Simulation summary

## BaPbCoGe2 (I4mm)
hybrid DFT (HSE06) results
lowest zone-centre optic mode frequency (negative when imaginary): 63.85 cm⁻¹